Cl on C's site next to P on Si's site in 4H-SiC (space group P63mc) (4H polytype, charge -1, spin 1/2, on the hexagonal site of C and the quasi-cubic site of Si, about C1 symmetry, nucleus: C with 4 Si at 1.83 to 1.89 Å, 1.83 Å from the atom with the most spin) was studied in PBEsol on HSE06 geometries, where its ¹³C Fermi contact term a equals 24.1 MHz, its ¹³C anisotropic hyperfine parameter b (A∥ = a + 2b) equals 2.26 MHz and its site spin magnetisation (Voronoi-cell integration) equals 0.031 electrons.
Within PBEsol on r²SCAN geometries, the point defect Sb_Ru in ruthenium aluminide (space group Pm-3m) (remark: not checked against measurements; may not be converged with the cell's size) is found to have a solution energy of Sb relative to bulk Sb and bulk Ru of 1.50 eV.
Ca_Ga–Ga_i in β-gallium oxide (in its lowest form at each charge) was studied in HSE06 (remark: not checked against measurements), where its formation energy relative to the unstrained crystal at -1.5% hydrostatic volume strain, defect charge 0 equals 550 meV, its formation energy relative to the unstrained crystal at +1.5% hydrostatic volume strain, defect charge 0 equals -542 meV, its ΔE_form (-2% biaxial strain, (001) plane, q = 0) equals 1045 meV, its ΔE_form (+2% biaxial strain, (001) plane, q = 0) equals -1064 meV, its change in defect formation energy at -1% strain under uniaxial stress along [100], charge state 0 equals 159 meV and its change in defect formation energy at +1% strain under uniaxial stress along [100], charge state 0 equals -161 meV.
Within PBE0-D3(BJ)//ωB97X-D3(BJ), the reactant complex of the gas-phase protolysis Al(CH3)F2 + HF → AlF3 + CH4 (singlet) (remark: not checked against measurements) is found to have a relative enthalpy at 298 K (vs. separated reactants) of -51.9 kJ mol⁻¹.
Within r²SCAN-D4//ωB97X-D3(BJ), the pyridine-ligated WOCl4 losing atomic O in the gas phase to form WCl4(py) (py: pyridine) (remark: not checked against measurements) is found to have a dissociation energy at 0 K of 6.09 eV.
atomic phosphorus (one atom) on free-standing pristine ML 1H-WS2 was studied in RPBE-D3(0) on r²SCAN+rVV10 geometries (remark: r2SCAN+rVV10 missed the one such barrier measured; partly strain, at r2SCAN+rVV10's lattice constant), where its TS energy for crossing the sheet (free-atom reference) equals 3.43 eV.
Hf0.5Zr0.5O2 (polar orthorhombic Pca2₁) doped with Eu on 12.5% of the cation sublattice and charge-balanced by vacancies on 3.12% of O sites (stress-free, one quasi-random Hf14Zr14Eu4O62 cell, single domain, axis 1 the long one and 3 along the polarization as counted from fluorite) was studied in r2SCAN (remark: not checked against measurements), where its elastic tensor component C44 equals 74 GPa, its elastic tensor component C55 equals 57 GPa and its elastic tensor component C66 equals 96 GPa.
the second intermediate in the aqueous cleavage of the Si-O bond of SiF3-OGa(OH)2(H2O) (a cluster model of a silicate of Ga) by F⁻ (3 further explicit waters, etchant at 1 mol/L, associative path; at this point: adduct) was studied in ωB97M-V/SMD//B3LYP-D4, where its Si–O(leaving group) Wiberg bond index equals 0.62, its IAO partial charge of the central Si equals 2.07 e and its intrinsic atomic orbital (IAO) charge of the departing oxygen equals -0.85 e.
Within r²SCAN+rVV10, the reaction 1/2 I2(g) → I(surface) on bare Au(100) following iodine adsorption, 3.0 × 10¹⁴ cm⁻² I added (1.34 nm² cell) (remark: this method missed its lab check) is found to have a mean reaction energy between zero coverage and this coverage of -1.55 eV and a mean reaction energy between 0.7 nm⁻² and this coverage of -1.56 eV.
A surface Cu atom (bonded to 8 Cu, and to Si of the adsorbate; level with the adsorbate-free surface's top heavy atom) beside reacted SiHCl3 (split into Cl2HSi (on Cu) and Cl (on Cu)) on bare Cu(100) surface (coverage 0.99 per nm²) was studied in PBEsol ΔSCF on r²SCAN+rVV10 geometries (remark: its lab check passed, but had no case like this; other products may be lower), where its BE(Cu 2p3/2) relative to the Fermi edge with single-line experimental calibration equals 932.89 eV and its Cu 2p3/2 core-level shift with respect to the substrate line equals 0.08 eV.
Within HISS + one-dimensional multiphonon theory with HSE06 coupling, B on Si's site next to O on N's site in beta-Si3N4 (space group P63/m) (on the N site with 3 Si neighbours at a mean 1.73 Å, net spin 0 μB at charge 0 and 1 μB at charge -1) (remark: one charge is never the lowest (negative U); such values missed their lab check badly, and real capture can be far faster) is found to have an electron trapping cross-section at 300 K, direct multiphonon mechanism, trap charge 0 before capture of 5.2e-16 cm².
Within optB88-vdW//rev-vdW-DF2, adsorbed C2H2 on θ-CuAl2(101) with mixed Al/Cu termination (remark: the same calculation in rev-vdW-DF2 missed its lab check on binding energies) is found to have a harmonic Gibbs free energy of adsorption at 10 Pa and 200 °C of -0.76 eV, a harmonic Gibbs free energy of adsorption at 10 Pa and 300 °C of -0.51 eV and a harmonic Gibbs free energy of adsorption at 10 Pa and 400 °C of -0.25 eV.
the ligand redistribution TiBr4(g) + GeH4(g) → TiHBr3(g) + GeH3Br(g) was studied in CCSD(T)//ωB97X-D3(BJ) (remark: not checked against measurements; its basis overbinds saddles with such heavy atoms, so the barrier is probably too low), where its enthalpy of activation at 298 K (singlet pathway, from separated reactants) equals 137.7 kJ mol⁻¹.
the gas-phase oxygen transfer Ru(CO)3 + N2O → RuO(CO)3 + N2 was studied in ωB97X-D3(BJ), where its atomic charge of Ru in the first reactant from Hirshfeld population analysis equals 0.20 e, its d(N–O) of the reacting bond in the second reactant equals 1.18 Å, its Mayer's bond order for the reacting nitrogen-oxygen bond in the second-listed reactant equals 1.74 and its Hirshfeld charge of the reacting N atom in the second reactant equals 0.22 e.
interstitial oxygen near the interface between amorphous Al2O3 and the underlying amorphous InGaZnO4 (0.5 Å into the amorphous InGaZnO4 from interface 2, bonded to 1 O + 1 Zn at charge +2, bonded to 1 Al + 2 In + 1 Zn at charge -2) was studied in HSE06 (remark: one site in one model; includes a wider rearrangement of the stack; not converged with the cell's size; its depth differs with its charge; this method missed its lab check), where its thermodynamic transition level ε(+1/-2) relative to the valence band maximum of amorphous InGaZnO4 equals 1.55 eV, its conduction band minimum of amorphous InGaZnO4 minus the (+1/-2) charge transition level equals 1.07 eV, its thermodynamic transition level ε(+1/-2) relative to the valence band maximum of amorphous Al2O3 equals 1.43 eV and its conduction band minimum of amorphous Al2O3 minus the (+1/-2) charge transition level equals 4.01 eV.
Within r2SCAN, an In atom (bonded to 5 O at 2.07 to 2.23 Å) in In-Ga-Zn oxide (amorphous, 3:2:1 metal atomic ratio) (defect-free, quenched sample 3) (remark: such values missed their lab check, which had only other elements; a learned potential made the glass) is found to have a ¹¹⁵In nuclear quadrupole coupling constant (C_Q) of 264 MHz and a quadrupole asymmetry parameter η of 0.71.
the short-circuited CoSi2/o-Hf0.5Zr0.5O2/CoSi2 heterostructure (polar Pca2_1 phase, Si-terminated electrodes, all layers (001)-oriented) (8 cation planes thick, ordered alloy, fluorite-type CoSi2 strained to fit the film, abrupt single-domain model, polarization counted from cubic fluorite, with 1/2 O added and 1/2 H added for each outermost cation at its top interface, polarized away from the top interface) was studied in r²SCAN+rVV10 (remark: not checked against measurements; the electrode is strained by up to 5.1%; an electrode reconstructed), where its top-contact Schottky barrier for electrons minus that of the stoichiometric contact equals 0.88 eV.
An O atom (bonded to 1 In, 1 Ga and 1 Zn at 1.83 to 2.13 Å) in amorphous In-Ga-Zn oxide (In:Ga:Zn = 1:2:1) (defect-free, quenched sample 6) was studied in HSE06 on r²SCAN geometries (remark: such values missed their lab check; a learned potential made the glass), where its oxygen-17 quadrupolar coupling C_Q equals 4.97 MHz.
a 2-atom palladium cluster supported on monolayer HfS2 in the 1T phase (lowest form found, unreacted with the surface) was studied in r²SCAN+rVV10 (remark: this method missed its lab check; rests on an intact structure that is metastable against reacting with the surface; this method wrongly makes the bulk metal magnetic), where its E_form per atom (vs. bulk metal) equals 1.05 eV.
Within r²SCAN on HSE06 geometries, the point defect Mn_i in zinc-blende SiGe (an ordered alloy, charge +2, spin 5/2, about Td symmetry, nucleus: Si with 4 Ge at 2.40 Å, 6.07 Å from the atom with the most spin, mean of 12 alike) is found to have a site spin magnetisation (Voronoi-cell integration) of 0.007 electrons.
Within HSE06 on r²SCAN geometries, an O atom (bonded to 2 In and 2 Zn; 3.64 Å from the defect) at an O vacancy (charge +2; the missing O was bonded to 3 In; nearest metals In at 2.1 Å, In at 2.2 Å, In at 2.4 Å, Ga at 3.2 Å and In at 3.3 Å) in glassy InGaZnO4 (remark: such values missed their lab check; a learned potential made the glass) is found to have an oxygen-17 quadrupolar coupling C_Q of -2.27 MHz.
CH3 on PtSi(011) (axes b < a < c), Si termination, precovered with 6.3 Cl per nm² (1.58 nm² cell) was studied in rev-vdW-DF2 (remark: this method missed its lab check on clean surfaces; the surface itself rearranges), where its binding energy to the surface (negative if bound) equals -1.76 eV and its ΔΔE_ads vs. clean surface (positive = weaker binding) equals 1.27 eV.
the gas-phase protolysis Pt(MeCp)(CH3)3 + CH3SH → Pt(CH3S)(MeCp)(CH3)2 + CH4 was studied in ωB97M-V//ωB97X-D3(BJ) (remark: this method missed its lab check on transition metals' reaction enthalpies), where its ΔH of reaction at 298 K equals -70.9 kJ mol⁻¹, its Gibbs free energy change for the reaction at 100 °C and 1 bar equals -55.3 kJ mol⁻¹, its Gibbs free energy change for the reaction at 200 °C and 1 bar equals -51.7 kJ mol⁻¹, its Gibbs free energy change for the reaction at 300 °C and 1 bar equals -48.2 kJ mol⁻¹ and its Gibbs free energy change for the reaction at 400 °C and 1 bar equals -44.8 kJ mol⁻¹.
Within harmonic transition-state theory on RPBE//rev-vdW-DF2, Hf(N(CH3)2)3(NH)* → Hf(N(CH3)2)3* + NH* over Hf/N-terminated HfN(100) is found to have a lg(k_fwd/s⁻¹) at 200 °C of -10.6, a lg(k_fwd/s⁻¹) at 300 °C of -6.6, a lg(k_fwd/s⁻¹) at 400 °C of -3.8 and a log10 of the backward rate constant in site⁻¹ s⁻¹ at 300 °C and unit coverages of 7.4.
Within RPBE//rev-vdW-DF2, the elementary step HCHO* → HCO* + H* on PF3-covered Ir(111) with 2.9 preadsorbed PF3 per nm² (1.03 nm² cell) (remark: not checked against measurements) is found to have a reaction energy at infinite separation of the adsorbed species of -0.61 eV.
An In atom (with a share of the trapped electrons; neighbours O at 2.11, 2.12, 2.18 and 2.28 Å; nearest metal Zn at 3.07 Å; 2.79 Å from the defect) at interstitial H (charge -1; as a hydroxyl; nearest metals Zn at 2.4 Å, Zn at 2.7 Å, Zn at 2.7 Å, In at 2.8 Å and In at 2.9 Å) in amorphous In-Zn-O with In:Zn = 2:1 was studied in HSE06 on r²SCAN geometries (remark: such values missed their lab check, which had only other elements; a learned potential made the glass; it may ionize in a larger cell; metals trap two of the electrons, and in HSE06 such forms are almost never as stable as charge +1; includes a lasting rearrangement of the glass), where its ¹¹⁵In nuclear quadrupole coupling constant (C_Q) equals 192 MHz and its quadrupole asymmetry parameter η equals 0.57.
The etch step (*O)2SiF2 + CF3(g) → (*O)SiF2• + *OCF3 (CF3• breaking the Si-O back bond, from the O side; once the site has reacted with 1 HF) on amorphous SiO2 film surface carrying 4.1 fluorine atoms per nm² (at a site where one Si atom starts bonded to F at 1.56, F at 1.57, O at 1.60, O at 1.60 Å, 1.45 nm² cell) was studied in RPBE//r²SCAN+rVV10 (remark: r2SCAN+rVV10 missed its lab check on barriers; one patch of a glass that a learned potential made; one site of one small amorphous model; semilocal DFT tends to lower or remove radicals' barriers; the surface is metastable, as it has a lower form), where its activation energy Ea, referenced to the adsorbed state equals 3.68 eV, its reverse barrier equals 2.32 eV and its overall activation energy, taken as the largest climb from any state to a later one equals 3.94 eV.
Within binary-encounter-Bethe (BEB) theory on G0W0 levels//ωB97X-D3(BJ), gaseous WO2I2 (name: diiododioxotungsten) (remark: not checked against measurements) is found to have an electron-impact TICS at 100 eV of 16.5 Å², an electron-impact TICS at 200 eV of 12.9 Å², an electron-impact TICS at 500 eV of 7.49 Å² and an electron-impact TICS at 1000 eV of 4.53 Å².
the first transition state in the aqueous cleavage of the Ga-As bond of GaCl2(H2O)-AsH2 (a cluster model of GaAs) by HBr (3 further explicit waters, etchant at 1 mol/L, its parts already together, a path on which the metal first binds the new group; at this point: Ga-Br forms, Ga-O breaks and H transfer) was studied in B3LYP-D4/C-PCM, where its Ga–As distance to the leaving group equals 2.442 Å, its modulus of the imaginary frequency ωi equals 42 1/cm, its Ga-Br distance (forming bond) equals 2.636 Å and its angle between the incoming and leaving groups at the reaction center equals 99 deg.
Within DD-PBE0 on r²SCAN geometries, interstitial Co in amorphous Sc2O3 (Fermi level at mid-gap) (remark: not checked against measurements; a learned potential made the glass) is found to have a most stable charge state of 2 e.
The point defect W_Hf in hafnium oxide (space group Pca21) (charge +1, spin 1/2, about C1 symmetry, nucleus: O with 1 W at 2.06 Å and 3 Hf at 2.16 to 2.30 Å, 2.06 Å from the atom with the most spin) was studied in DD-PBE0 on HSE06 geometries (remark: the electron may be partly the host's own), where its isotropic ¹⁷O HFCC equals 0.74 MHz, its anisotropic ¹⁷O hyperfine coupling constant b (A∥ = a + 2b) equals -4.84 MHz, its e²qQ/h for ¹⁷O equals -2.18 MHz and its site spin magnetisation (Voronoi-cell integration) equals 0.039 electrons.
the elementary step H2O* → OH* + H* on the Si termination of Mo3Si(110) at 17.7 nm⁻² O precoverage (1.35 nm² cell) was studied in rev-vdW-DF2 (remark: this method missed its lab check on clean surfaces' barriers; the surface itself rearranges; the layer rearranges into a lower form than its reference; the layer has a lower arrangement that the search missed; the barrier may be far too high, as the path may not begin at the reactant's lowest pose; counts from the reactant's rearranged layer; the top may be too high, as its layer is in a higher form than the reactant's; may include a further rebuilding of the surface; only an estimate, as no saddle converged), where its ETS − EIS, with the adsorbed reactant as initial state equals 2.66 eV.